{"compound": "Ge(111), with one H on each top Ge atom", "system": "etch step (*Ge)GeH3 + H2O(g) → *GeH + GeH3(OH)(g) (H2O breaking the last Ge-Ge back bond), 1.25 nm² cell", "method": "r²SCAN+rVV10", "remark": "its k-points omit Γ, so the gap may be too wide", "E_LUMO of the reacted slab (E_vac = 0, any gas product removed) [eV]": -3.20}